the reaction Ti(CH3)Cl* → Ti(CH3)* + Cl* on Al-terminated Al3Ti(110) was studied in rev-vdW-DF2 (remark: the program warned about an electronic state), where its stretched Ti-Cl bond length in the TS geometry (bond breaking) equals 3.29 Å, its TS imaginary mode frequency with a frozen slab (absolute value) equals 68 1/cm, its net charge on the adsorbate at the saddle point (Bader partitioning) equals -0.66 e and its ZPE correction to E$_{a}$,fwd equals -0.02 eV.
Within rev-vdW-DF2, Ti(NH$_{2}$)Cl$_{2}$* → Ti(NH$_{2}$)Cl* + Cl* on N/Ti-terminated TiN(100) is found to have a stretched Ti-Cl bond length in the TS geometry (bond breaking) of 3.50 Å, a TS imaginary mode frequency with a frozen slab (absolute value) of 63 1/cm, a net charge on the adsorbate at the saddle point (Bader partitioning) of -0.64 e and a ZPE correction to E$_{a}$,fwd of -0.01 eV.
the reaction Al(N(CH3)2)2* + TiCpCl3* → Al(N(CH3)2)2Cl* + TiCpCl2* on Al-terminated γ-TiAl(110) was studied in rev-vdW-DF2 (remark: close to its periodic image, so may depend on the cell's size), where its stretched Ti-Cl bond length in the TS geometry (bond breaking) equals 3.17 Å, its forming Al-Cl bond distance at the TS equals 4.38 Å, its TS imaginary mode frequency with a frozen slab (absolute value) equals 58 1/cm, its net charge on the adsorbate at the saddle point (Bader partitioning) equals -2.22 e and its ZPE correction to E$_{a}$,fwd equals 0.00 eV.